Compound	System	Functional	Remark	Result
film of R-3m Sr2NI (10-14) on P6_3/mmc WSe2 (0001)	-	r2SCAN+rVV10 with HSE06 band edges	-	valence offset (film less substrate) 0.56 eV; conduction offset (film less substrate) 1.94 eV
AlxGa1−xAs (x = 0.875)/In0.1875Al0.5625Ga0.25As heterojunction on Al0.875Ga0.125As(001)	-	HSE06 with spin–orbit coupling	-	electron barrier from the first layer into the second 0.108 eV; hole barrier from the first layer into the second -0.234 eV; theoretical first layer's gap 1.985 eV; theoretical second layer's gap 1.859 eV
R3m NiS(11-20) on I-43m Li3NbO4(110)	-	r2SCAN+rVV10	-	shortest distance across 1.90 Å; interface dipole 1.35 eV
Mo5Si3/AlN (10-10) interface	-	r2SCAN	-	interface energy 2.88 J/m²
La (111) coating on ZnGa2O4 (001) (spinel structure)	-	r2SCAN+rVV10 with HSE06 band edges	-	electron barrier 0.86 eV
interstitial O at the NiSi(212)/Si(001) interface	incorporated dose: 1.69x10^14 at/cm2	HSE06	another sort of site lies lower; an idealized interface; the same calculation in r2SCAN failed its lab check	electron barrier 0.70 eV; hole barrier 0.45 eV
P6_3/mmc Nb2GaC (10-10) on a F-43m CdTe (110) substrate	-	r2SCAN+rVV10	-	shortest distance across 2.60 Å; interface dipole -0.10 eV
Sn(100) on BiOCl(001) (matlockite structure)	-	r2SCAN+rVV10	this method failed its lab check	work of separation 0.31 J/m²; work of adhesion (at most twice the metal's surface energy) 0.31 J/m²; contact angle 118 degrees